Computed values

We ran r2SCAN on an In atom (bonded to 5 O; 3.70 Å from the defect) at an O vacancy holding one H (charge +1; as H on metal; the missing O was bonded to 2 In and 2 Zn; nearest metals Zn at 1.9 Å, Zn at 1.9 Å, In at 2.1 Å, In at 2.5 Å and Zn at 3.7 Å) in amorphous In-Ga-Zn-O (In:Ga:Zn = 3:1:1) (remark: not checked against measurements; a learned potential made the glass; without the cell's charged background, about 0.2 eV higher per unit of positive charge; with the core hole its sign may differ) and found that its In 1s BE shift (initial state only) vs. mean In BE of the defect-free film is -0.09 eV and its In 1s BE shift (initial state only, same atom, defective minus pristine) is 0.05 eV.